compound; symmetry; method; reflectivity (450 nm) [%]; reflectivity (550 nm) [%]; reflectivity (633 nm) [%]; reflectivity (650 nm) [%]
Ca2YHfSb4; P2/m, #10; r²SCAN+rVV10; 27; 36; 43; 43